Computed values

Compound & Symmetry & System & Theory & ZPL position for electron capture by a center of charge +2 [eV] & Lattice reorganization energy λ (e⁻ capture, initial q = +2) [eV] & avg. phonon energy (e⁻ capture at q = +2) [meV] & Huang–Rhys factor (lower bound) for electron capture in the +2 charge state & Classical CC-diagram barrier to nonradiative electron trapping by a defect of charge +2 [eV] & PL band width W(300 K) for electron capture by the +2 state [eV] \\
\hline
3C-SiC & F-43m, No. 216 & Zn$_{\mathrm{C}}$ & r2SCAN with HSE06 band edges & 1.22 & 0.38 & 71 & 5.4 & 0.45 & 0.42 \\